## Pt(111)/wz-Al₀.₆₇Sc₀.₃₃N(0001)/Pt(111) heterostructure under short-circuit conditions, 8 cation planes thick, ordered alloy with zigzag chains of the rarer cation, fcc Pt strained to fit the film, abrupt single-domain model, with 1/3 H added for each outermost cation at its top interface, polarized away from the top interface, at the interface that the polarization points toward
r2SCAN+rVV10 results
remark: not checked against measurements
area-normalised count of contacts from film aluminum to electrode platinum: 7.2 per nm²
smallest interatomic separation between film-side Al and electrode-side Pt: 2.52 Å
mean interfacial bond length between film Al and electrode Pt: 2.53 Å
area-normalised count of contacts from film scandium to electrode platinum: 14.5 per nm²
smallest interatomic separation between film-side Sc and electrode-side Pt: 2.69 Å
mean interfacial bond length between film Sc and electrode Pt: 3.13 Å